Simulation summary

[r²SCAN] Mg0.5Zn0.5SiAs2 in I-42d, tetragonal, random substitutional alloy: mean nearest neighbour distances (Mg–As) = 2.59 Å, mean nearest neighbour distances (Zn–As) = 2.48 Å
[r2SCAN+U] Ni0.875Cu0.125WO4 in P2/c, random alloy: mean nearest neighbour distances (Ni–O) = 2.06 Å, mean nearest neighbour distances (Cu–O) = 2.07 Å
[r²SCAN] Sc0.75Mn0.25B2 in P6/mmm, random alloy: mean nearest neighbour distances (Sc–B) = 2.49 Å, mean nearest neighbour distances (Mn–B) = 2.47 Å
[r²SCAN] FePt0.75Pd0.25 in P4/mmm, random alloy: mean nearest neighbour distances (Fe–Pt) = 2.68 Å, mean nearest neighbour distances (Fe–Pd) = 2.69 Å, mean nearest neighbour distances (Pt–Pt) = 2.74 Å, mean nearest neighbour distances (Pt–Pd) = 2.74 Å, mean nearest neighbour distances (Pd–Pd) = 2.72 Å
[r²SCAN] Ni0.476Co0.524Si2 in Fm-3m, cubic, random substitutional alloy: mean nearest neighbour distances (Ni–Si) = 2.32 Å, mean nearest neighbour distances (Co–Si) = 2.30 Å
[r²SCAN] CuAl0.75Ga0.25S2 in I-42d, tetragonal, random substitutional alloy: mean nearest neighbour distances (Al–S) = 2.27 Å, mean nearest neighbour distances (Ga–S) = 2.29 Å
[r²SCAN] Mo3Si0.5Ga0.5 in Pm-3n, random alloy: mean nearest neighbour distances (Mo–Si) = 2.74 Å, mean nearest neighbour distances (Mo–Ga) = 2.76 Å
[r²SCAN] LaY0.75Pd0.25O3 in Pnma, orthorhombic, random substitutional alloy: mean nearest neighbour distances (Y–O) = 2.25 Å, mean nearest neighbour distances (Pd–O) = 2.15 Å